Calculated properties

With r2SCAN+rVV10, from the optical spectrum, we obtain for InZnN (space group P4/nmm, #129) a Drude plasma frequency of 5.20 eV.